compound & space group & functional & total magnetic moment per atom [Bohr magnetons per atom] \\
\hline
orthorhombic RhTaP & Pnma & r2SCAN+rVV10 & 0.0 \\